- Cd<sub>2</sub>ZnSe<sub>2</sub>Te [P3m1], bismuth on the selenium site (Bi<sub>Se</sub>) (next to 4 Cd), 25% Bi: r²SCAN+D3(BJ) calculated HOMO-LUMO gap 0.000 eV
- CuScOTe [Pmm2]: rSCAN calculated HOMO-LUMO gap 0.000 eV
- In<sub>6</sub>PAs<sub>5</sub> [P3m1], selenium on the arsenic site (Se<sub>As</sub>) (site 2 of 5), 1 in 20: DFT (PBEsol) calculated HOMO-LUMO gap 0.000 eV
- kesterite copper zinc tin sulfide, under -0.8% of biaxial strain in the (001) plane: PBE+U calculated HOMO-LUMO gap 0.629 eV